First-principles data

Crystal & Space group & System & Method & Cell volume per atom [A^3/atom] \\
\hline
ilmenite-type ZnGeO3 & R-3 & - & SevenNet-0 (machine-learned potential) & 10 \\
cubic MnLa$_{3}$Br$_{3}$ & Pm$\bar{3}$m & ferromagnetic (111) planes stacked antiferromagnetically & DFT (PBE) & 32 \\
HfVO4 & Pc & at 7.5 GPa & DFT (PBEsol) & 10 \\
monoclinic Mn$_{2}$MgSr$_{2}$F$_{10}$ & C2/m & - & PBE+U & 14 \\
tetragonal RuTiSr$_{2}$O$_{6}$ & I4/m & (100) biaxial strain, ε = -2.4% & DFT (PBE) & 12 \\
orthorhombic Er$_{2}$CoO$_{4}$ & Cmce & - & PBE+U & 12 \\
tetragonal NbVBa$_{2}$O$_{6}$ & P4/mmm & - & MACE-MPA-0 (machine-learned potential) & 14 \\
rhombohedral MgGePAs & R3m & - & PET-MAD-S 1.6 (machine-learned potential) & 24 \\
rhombohedral SnGe$_{4}$STe$_{4}$ & R3m & - & rev-vdW-DF2 & 27 \\
hexagonal Co$_{6}$WTa & P$\bar{6}$m2 & (10$\bar{1}$0) biaxial strain, ε = -1% & MACE-MPA-0 (machine-learned potential) & 12 \\
cubic AlLa$_{3}$C & Pm$\bar{3}$m & (001) biaxial strain, ε = -3% & PBE+D3(BJ) & 27 \\
hexagonal OsTiP & P$\bar{6}$2m & (10$\bar{1}$0) biaxial strain, ε = -1% & vdW-DF2 & 15 \\